Computed values

| formula | symmetry | method | remark | result |
|---|---|---|---|---|
| CsTi₃O(PO₄)(P₂O₇)₂ | Cm, no. 8 | r2SCAN meta-GGA | signs depend on the cell's orientation | electro-optic coefficient r11 -4.70 pm/V; electro-optic coefficient r21 3.34 pm/V; electro-optic coefficient r42 -2.99 pm/V; electro-optic coefficient r62 2.77 pm/V; electro-optic coefficient r23 -1.07 pm/V; electro-optic coefficient r51 -1.00 pm/V |
| MgGaAlS₄ | I-4, no. 82 | r2SCAN meta-GGA | signs depend on the cell's orientation | electro-optic coefficient r41 1.78 pm/V; electro-optic coefficient r63 1.40 pm/V; electro-optic coefficient r51 -0.18 pm/V; electro-optic coefficient r13 0.03 pm/V |
| BaGeB₂S₆ | P1, no. 1 | r2SCAN meta-GGA | signs depend on the cell's orientation | electro-optic coefficient r32 1.14 pm/V; electro-optic coefficient r13 -1.13 pm/V; electro-optic coefficient r43 0.91 pm/V; electro-optic coefficient r21 -0.79 pm/V; electro-optic coefficient r33 -0.78 pm/V; electro-optic coefficient r51 -0.67 pm/V |
| BaCa2SbAs | P4mm | r2SCAN and r2SCAN+rVV10 | signs depend on the cell's orientation | electro-optic coefficient r51 -6.18 pm/V; electro-optic coefficient r13 -4.95 pm/V; electro-optic coefficient r33 3.11 pm/V |
| zincblende CdTe | - | r2SCAN and r2SCAN+rVV10 | signs depend on the cell's orientation | electro-optic coefficient r41 -5.64 pm/V |
| Sc₄Zr₃O₁₂ | P1, no. 1 | r2SCAN meta-GGA | signs depend on the cell's orientation | electro-optic coefficient r63 -0.15 pm/V; electro-optic coefficient r53 0.12 pm/V; electro-optic coefficient r62 0.11 pm/V; electro-optic coefficient r13 0.10 pm/V; electro-optic coefficient r23 -0.08 pm/V; electro-optic coefficient r61 -0.07 pm/V |
| Y(HCO₂)₃ | R3m, no. 160 | r2SCAN meta-GGA | signs depend on the cell's orientation | electro-optic coefficient r22 -2.43 pm/V; electro-optic coefficient r51 -1.40 pm/V; electro-optic coefficient r33 1.15 pm/V; electro-optic coefficient r13 -0.71 pm/V |
| Mg₃WN₄ | Pmn2₁, no. 31 | r2SCAN meta-GGA | signs depend on the cell's orientation | electro-optic coefficient r13 -0.65 pm/V; electro-optic coefficient r51 -0.63 pm/V; electro-optic coefficient r33 -0.61 pm/V; electro-optic coefficient r42 -0.48 pm/V; electro-optic coefficient r23 -0.38 pm/V |
| AgGaSnSe4 | I-4 | r2SCAN and r2SCAN+rVV10 | signs depend on the cell's orientation | electro-optic coefficient r41 -6.14 pm/V; electro-optic coefficient r63 -4.74 pm/V; electro-optic coefficient r51 0.91 pm/V; electro-optic coefficient r13 0.64 pm/V |
| BaAgB₃S₆ | Cc, no. 9 | r2SCAN meta-GGA | signs depend on the cell's orientation | electro-optic coefficient r33 -3.72 pm/V; electro-optic coefficient r11 2.23 pm/V; electro-optic coefficient r62 -1.35 pm/V; electro-optic coefficient r21 -1.11 pm/V; electro-optic coefficient r51 0.91 pm/V; electro-optic coefficient r23 0.69 pm/V |
| MgGaAlTeSe₃ | P1, no. 1 | r2SCAN and r2SCAN+rVV10 | signs depend on the cell's orientation | electro-optic coefficient r31 0.69 pm/V; electro-optic coefficient r32 -0.66 pm/V; electro-optic coefficient r43 -0.61 pm/V; electro-optic coefficient r42 0.44 pm/V; electro-optic coefficient r33 0.41 pm/V; electro-optic coefficient r13 -0.40 pm/V |
| half-Heusler ZrCoBi | - | r2SCAN meta-GGA | signs depend on the cell's orientation | electro-optic coefficient r41 -0.65 pm/V |